Computed values

GeSi2C2Sn (Imm2), (1 0 0) slab, 4.7 Å slab
functional: PBEsol
calculated VBM–CBM gap: 0.00 eV

MgCd5S3Te3 (Pm), Al incorporated on the Cd sublattice (site 4 of 5), 10% Al substitution
functional: PBEsol+D3(BJ)
calculated width of the largest electronic gap close to EF: 0.543 eV
calculated electronic gap between occupied and empty levels: 0.000 eV

Hf3ZrTi2N6 (Pm)
functional: PBEsol
mean separation ⟨d⟩ between titanium and its 6 closest neighbors: 2.178 Å
mean separation ⟨d⟩ between zirconium and its 6 closest neighbors: 2.259 Å

boron nitride (P-6m2), freestanding sheet, 2 ML
functional: LDA
remark: doubtful
ionisation energy: 6.14 eV

TiCu (P-6m2)
functional: PET-MAD-S 1.6 (machine-learned potential)
remark: without LO-TO splitting
ω_max(Γ): 267 cm^-1

hcp scandium, (10-10) slab, 8.6 Å slab
functional: PBEsol
remark: doubtful: it includes the strain energy of another functional's geometry
surface formation energy: 1.31 J/m2

GeH, neutral H vacancy in a sheet, 36-atom cell
functional: PBEsol
thickness excluding van der Waals radii: 3.919 Å
mean radial displacement of the defect's first coordination shell (positive outward): -0.808 Å
maximum atomic displacement in the host lattice: 0.808 Å

aluminum arsenide
functional: PBE+D4
calculated minimum direct band gap: 1.752 eV
measured: smallest direct gap = 3.02 eV (298 K, at zone centre)

Zr6MnTe2 (P-62m)
functional: revPBE
density of states within about 0.4 eV of the Fermi energy: 0.823 states/eV per atom
degree of spin polarisation around EF: -9.08 %
largest on-site spin moment: 1.716 Bohr magnetons

L21-TiNi2Al, (1 1 0) slab, 4.2 Å slab
functional: PET-OMat-S (machine-learned potential)
surface formation energy: 1.77 J/m2

Mg2SnS3 (P-3m1), (10-10) slab, 6.6 Å slab
functional: PBEsol
surface formation energy: 0.59 J/m2

WSiC2 (P63mc), neutral Cu at an interstitial site, relative to the pure elements, supercell of 32 atoms
functional: PET-OMat-S (machine-learned potential)
formation enthalpy: 1.45 eV

Zr2TiNbN4 (C2/m), (0 1 0) slab, 4.7 Å slab
functional: PET-MAD-S 1.6 (machine-learned potential)
surface formation energy: 2.80 J/m2

VMoN2 (P3m1)
functional: PET-OMat-S (machine-learned potential)
C44: 234.6 GPa
Poisson's ratio (Hill): 0.226

Ge4SeS3, freestanding sheet
functional: WC
conduction band minimum below the vacuum level: 3.47 eV

Ge7C (P-43m)
functional: PBE
ρ_calc: 5.253 g/cc
mean nearest-neighbor separation: 2.256 Å
lattice parameter a: 5.479 Å
mean separation ⟨d⟩ between carbon and its 4 closest neighbors: 2.131 Å
mean separation ⟨d⟩ between germanium and its 4 closest neighbors: 2.416 Å